Q: What does DFT (LDA) give for a free-standing 2D crystal of NbMoS4 in Cm, No. 8 (1 layer thick)?
A: The vacuum work function is 6.24 eV.

Q: What does DFT (LDA) give for Ag2Cu3(100) surface in P4/mmm, No. 123 (9.7 Å thick layer)?
A: The vacuum work function is 4.72 eV.